Computed values

[r2SCAN+D3(BJ)] In6SSe5 (P3m1), P(S) center, 1 out of 4: lattice constant a = 4.015 Å, lattice constant c = 24.93 Å, mean distance from the doped site to its 3 nearest neighbours = 2.520 Å, change in volume per atom = -0.026 %
[HSE06] AsAuBi2, thin (11-20)-oriented layer, around 10 Å in thickness, indices relative to the ordered structure's axes, outermost Au exchanged for Ni (remark: doubtful): density of states within about 0.2 eV of the Fermi level = 0.472 states/eV per atom
[AM05] Fe2GeMn, thin (110)-oriented layer, approximately 8 Å thick: density of states within about 0.2 eV of the Fermi level = 0.924 states/eV per atom, spin polarisation near the Fermi level = -9.06 %, largest spin moment on one atom = 2.970 μB
[r2SCAN+D3(BJ)-ATM+SOC] NbSi6TaW (Fmm2), (100) surface plane, 9.2 Å thick: density of states within about 0.2 eV of the Fermi level = 0.349 states/eV per atom
[r2SCAN+rVV10] As4GaIn6P3 (R3m), Te(As) center (site 4 of 4), 1 out of 16 (remark: doubtful: it includes the strain energy of another functional's geometry): substitution energy = 0.64 eV
[optB86b-vdW] BiKS2 (P-3m1), (10-10) surface plane, 10.5 Å thick: ionization potential = 5.05 eV
[r2SCAN] spinel Mg2O4Si, Pt(Si) center, 1 out of 8: lattice constant a = 8.131 Å, mean distance from the doped site to its 4 nearest neighbours = 1.972 Å, change in volume per atom = 2.612 %
[PBEsol] B2Co2Nb (Cmc21), (010) surface plane, 4.7 Å thick: calculated band gap = 0.00 eV
[r2SCAN] RuCoGa2 (Fm-3m): density of states within about 0.4 eV of the Fermi level = 0.441 states/eV per atom
[N12] Pb6S5 (C2/m), (110) surface plane, 11.8 Å thick (remark: doubtful: it includes the strain energy of another functional's geometry): surface energy = 0.20 J/m²
[HSE06] Pd3S4Y (Pm-3n), Br(S) center, 1 out of 16: substitution energy = 1.02 eV
[r2SCAN] ordered Cd0.75Zn0.25S0.75Se0.25 (Cm), (010) surface plane, 4.1 Å thick: surface energy = 0.34 J/m²
[r2SCAN] Ba2Ag (P-3m1), Li substituting for Ag, 1 in 9: lattice constant a = 4.841 Å, lattice constant c = 7.835 Å, mean distance from the doped site to its 6 nearest neighbours = 3.536 Å, change in volume per atom = 0.846 %
[MACE-MPA-0 (machine-learned potential)] Ag4AlCu3 (P3m1), Cd(Al) center, 1 out of 4: substitution energy = 0.38 eV
[r2SCAN] As8MoNb2Ta (Pm): mean distance from Ta to its 11 nearest neighbours = 2.852 Å, mean distance from Mo to its 11 nearest neighbours = 2.831 Å
[HSE06] Hf2NTaTi (P4/mmm), neutral V(Hf) center, simulation box of 40 atoms: density of states within about 0.4 eV of the Fermi level = 0.564 states/eV per atom